Calculated properties

Compound, System, Theory, Remark, Result
HfO2-on-GaAs heterostructure with (110) substrate orientation, O atom (bonded to 3 Hf at 1.99 to 2.14 Å; 2.0 Å into the amorphous HfO2 from the interface) in a stack, r2SCAN ΔSCF on HSE06 geometries, atoms' shifts narrowly missed their lab check; one small model of the interface, O 1s core-level shift with respect to the mean binding energy in the a-HfO2 interior -0.36 eV
"O-precovered Ru(0001) (0.25 ML, hcp sites, 2×2)", "O atom (in C8H10O2Ru; bonded to C, and to Ru of the surface; one of 2 alike) of the adsorbed product of the step Ru(dmbd)(CO)3 → Ru(dmbd)(CO)2* + CO* (dmbd = 2,3-dimethylbutadiene), adsorbed at an areal density of 0.99/nm²", r2SCAN ΔSCF on r2SCAN+rVV10 geometries, not checked against measurements; the product may have lower forms, "O 1s CLS after adding the surface's pre-adsorption work function (ref. O bonded to C in Ru(dmbd)(CO)3 gas) -2.94 eV; initial-state part of the O 1s shift (relative to O bonded to C in gaseous Ru(dmbd)(CO)3, after adding the adsorbate-free surface's work function) 0.04 eV; final-state (screening) part of the O 1s shift (relative to O bonded to C in gaseous Ru(dmbd)(CO)3, after adding the adsorbate-free surface's work function) -2.98 eV"
a-InGaZnO (In:Ga:Zn = 1:3:6), "O atom (neighbours Ga at 1.84 Å (which has 4 O), Ga at 1.87 Å (4 O), Zn at 2.01 Å (5 O)), melt-quench model no. 1, without defects", r2SCAN ΔSCF, not checked against measurements; a learned potential made the glass, ΔEB(O 1s) with respect to the pristine-film O average 0.26 eV
InGaZnO4 in the amorphous state, "O atom (neighbours Ga at 1.80 Å (which has 4 O), Ga at 1.92 Å (5 O), In at 2.05 Å (6 O); 3.41 Å from the defect) at an O vacancy (charge +2; the missing O was bonded to 2 Ga and 1 Zn; nearest metals Ga at 2.3 Å, Zn at 2.6 Å, Ga at 3.0 Å, Ga at 3.4 Å and Zn at 3.4 Å)", LAK ΔSCF on r2SCAN geometries, "not checked against measurements; a learned potential made the glass; without the cell's charged background, about 0.2 eV higher per unit of positive charge", ΔEB(O 1s) with respect to the pristine-film O average -0.38 eV